B2GP-PLYP-D3(BJ)//ωB97X-D3(BJ) gives the gas-phase dissociative electron attachment e⁻ + CoCl3 → CoCl2 + Cl⁻ (remark: not checked against measurements) a 0 K thermochemical limit for the reaction of -1.86 eV.

ωB97M-V//ωB97X-D3(BJ) predicts that the gas-phase dissociative electron attachment e⁻ + CH2ClI → CH2Cl + I⁻ (remark: not checked against measurements) has a 0 K thermochemical limit for the reaction of -0.90 eV.

CCSD(T)//ωB97X-D3(BJ) gives the gas-phase ion-pair formation e⁻ + AlH(NHtBu) → AlH⁻ + NHtBu⁺ (rearranged) + e⁻ (remark: not checked against measurements) a 0 K thermochemical limit for the reaction of 7.64 eV.

B2GP-PLYP-D3(BJ)//ωB97X-D3(BJ) predicts that the gas-phase ion-pair formation e⁻ + (SiMe2OMe)2O → CH3Si(O)(CH3)OCH3⁻ + SiMe2(OMe)⁺ + e⁻ (parent molecule: 1,3-dimethoxytetramethyldisiloxane) (remark: not checked against measurements) has a 0 K thermochemical limit for the reaction of 8.88 eV.

B2GP-PLYP-D3(BJ)//ωB97X-D3(BJ) predicts that the gas-phase reaction e + MoF$_{2}$ → MoF + F⁺ + 2e (remark: not checked against measurements) has a 0 K thermochemical limit for the reaction of 22.64 eV.

B2GP-PLYP-D3(BJ)//ωB97X-D3(BJ) gives the gas-phase dissociative ionization e⁻ + SH(OiPr) → S(OiPr) + H⁺ + 2 e⁻ (remark: not checked against measurements) a 0 K thermochemical limit for the reaction of 16.67 eV.

CCSD(T)//ωB97X-D3(BJ) predicts that the gas-phase dissociative electron attachment e⁻ + AcOMe → CH3OC(O)CH2 + H⁻ (parent molecule: methyl acetate) (remark: not checked against measurements) has a 0 K thermochemical limit for the reaction of 3.47 eV.

B2GP-PLYP-D3(BJ)//ωB97X-D3(BJ) predicts that the gas-phase dissociative ionization e⁻ + PPhCl2 → PPhCl⁺ + Cl + 2 e⁻ (remark: not checked against measurements) has a 0 K thermochemical limit for the reaction of 10.63 eV.

r2SCAN-D4//ωB97X-D3(BJ) gives Cl⁻ formation from gaseous SiCl(OH) by electron-induced ion-pair dissociation, leaving Si(OH)⁺ (remark: not checked against measurements) a 0 K thermochemical limit for the reaction of 7.86 eV.

ωB97M-V//ωB97X-D3(BJ) gives I-atom loss on electron ionization of gaseous MoOClI (products: MoOCl⁺ + I + 2 e⁻) (remark: not checked against measurements) a 0 K thermochemical limit for the reaction of 11.25 eV.

B2GP-PLYP-D3(BJ)//ωB97X-D3(BJ) gives the gas-phase ion-pair formation e⁻ + Ti(NH2)(NMe2)2 → Ti(NMe2)2⁺ + NH2⁻ + e⁻ (remark: not checked against measurements) a 0 K thermochemical limit for the reaction of 9.15 eV.

B2GP-PLYP-D3(BJ)//ωB97X-D3(BJ) predicts that the gas-phase dissociative electron attachment e⁻ + GaMeCl → GaCl⁻ + CH3 (remark: not checked against measurements) has a 0 K thermochemical limit for the reaction of 0.65 eV.

r2SCAN-D4//ωB97X-D3(BJ) predicts that the gas-phase dissociative ionization e⁻ + SiMe2F2 → SiMeF2 + CH3⁺ + 2 e⁻ (remark: not checked against measurements) has a 0 K thermochemical limit for the reaction of 14.02 eV.

ωB97M-V//ωB97X-D3(BJ) predicts that the gas-phase dissociative electron attachment e⁻ + ZrCpBr2 → ZrCpBr⁻ + Br (remark: not checked against measurements; a ground state's spin is unsure) has a 0 K thermochemical limit for the reaction of 3.67 eV.

B2GP-PLYP-D3(BJ)//ωB97X-D3(BJ) gives the gas-phase dissociative electron attachment e⁻ + InCl(NEtMe) → InCl + NEtMe⁻ (remark: not checked against measurements) a 0 K thermochemical limit for the reaction of -0.03 eV.

CCSD(T)//ωB97X-D3(BJ) gives the gas-phase dissociative electron attachment e⁻ + CH3F → CH2F + H⁻ (remark: not checked against measurements) a 0 K thermochemical limit for the reaction of 3.57 eV.

B2GP-PLYP-D3(BJ)//ωB97X-D3(BJ) predicts that the gas-phase dissociative electron attachment e⁻ + nPrCHO → CH2CH2CHO⁻ + CH3 (parent molecule: butanal) (remark: not checked against measurements) has a 0 K thermochemical limit for the reaction of 3.05 eV.

CCSD(T)//ωB97X-D3(BJ) gives the dissociative attachment process e + WOCl$_{4}$ → Cl + WOCl$_{3}$⁻ in the gas phase (remark: not checked against measurements; some of this molecule's thresholds have a large triples correction) a 0 K thermochemical limit for the reaction of 0.45 eV.

B2GP-PLYP-D3(BJ)//ωB97X-D3(BJ) gives the gas-phase dissociative ionization e⁻ + SeH(NMe2) → Se(NMe2)⁺ + H + 2 e⁻ (remark: not checked against measurements) a 0 K thermochemical limit for the reaction of 10.26 eV.

B2GP-PLYP-D3(BJ)//ωB97X-D3(BJ) gives the gas-phase dissociative ionization e⁻ + Ru(CO)3(NMe3) → Ru(CO)2(NMe3)⁺ (rearranged) + CO + 2 e⁻ (remark: not checked against measurements) a 0 K thermochemical limit for the reaction of 8.41 eV.

B2GP-PLYP-D3(BJ)//ωB97X-D3(BJ) predicts that the gas-phase dissociative electron attachment e⁻ + MoCl3(PMe3)2 → MoCl2(PMe3)2 + Cl⁻ (remark: not checked against measurements; a ground state's spin is unsure) has a 0 K thermochemical limit for the reaction of 0.20 eV.

PBE0-D3(BJ)//ωB97X-D3(BJ) predicts that the gas-phase dissociative ionization e⁻ + SeBr3 → SeBr2 + Br⁺ + 2 e⁻ (remark: not checked against measurements) has a 0 K thermochemical limit for the reaction of 12.68 eV.

B2GP-PLYP-D3(BJ)//ωB97X-D3(BJ) predicts that the gas-phase dissociative electron attachment e⁻ + SiF2(NEtMe) → SiF2⁻ + NEtMe (remark: not checked against measurements) has a 0 K thermochemical limit for the reaction of 1.81 eV.

r2SCAN-D4//ωB97X-D3(BJ) gives the gas-phase dissociative electron attachment e⁻ + GeH3F → GeH2F + H⁻ (remark: not checked against measurements) a 0 K thermochemical limit for the reaction of 2.77 eV.